Simulation summary

| compound | space group | system | method | result |
|---|---|---|---|---|
| Mn5FePt2Ni8 | P-1 | - | GGA-PBEsol | longest distance from Ni to its first shell of neighbours 2.655 Å |
| Fe₅Pt₄Ni | Pmmm | under biaxial strain of +1.2% in the (001) plane | GGA-PBEsol | longest distance from Ni to its first shell of neighbours 2.695 Å; strain normal to the (001) plane -0.691 % |